First-principles data

* Ca2LaGeS4Cl3 [Cmc2_1, orthorhombic]: HSE06 hybrid DFT computed band gap 3.58 eV
* LiNpICl4 [C2/m, monoclinic]: r2SCAN+rVV10 distance to the next valence band of its spin 0.12 eV
* BaEuAg2Se2F2 [P4mm]: r2SCAN meta-GGA resistivity times mean free path along worst axis 650 ×10⁻¹⁶ Ω m², spin polarisation of current 26 %
* ScIrGa3 [Pm-3m, cubic]: r2SCAN meta-GGA unscreened plasma energy of free electrons 3.01 eV, lowest plasmon 16.88 eV, sunlight absorbed by an opaque piece 47 %, daylight through a 10 nm film 24 %, mean interband ε2 from 800 to 2500 nm 34
* FrLuZnTe3 [Cmcm]: r2SCAN+rVV10 band centre from the valence band top (filled shells, Te 5s) -10.75 eV, electrons per atom (filled shells, Te 5p) 4.8, band centre from the valence band top (filled shells, Te 5p) -2.07 eV
* ThCr2Si2-type ScCo2Si2: r2SCAN meta-GGA plasma frequency 4.14 eV, rms Fermi velocity 4.61 ×10⁵ m/s, resistivity times mean free path 14.4 ×10⁻¹⁶ Ω m², lowest plasma frequency 3.54 eV, highest plasma frequency 5.13 eV, resistivity times mean free path along best axis 10.4 ×10⁻¹⁶ Ω m²
* BaInAs [Pnma, orthorhombic]: r2SCAN+rVV10 resistivity times mean free path along worst axis 293 ×10⁻¹⁶ Ω m²
* Y2PdAg6 [C2/m]: r2SCAN meta-GGA formation energy -0.28 eV/atom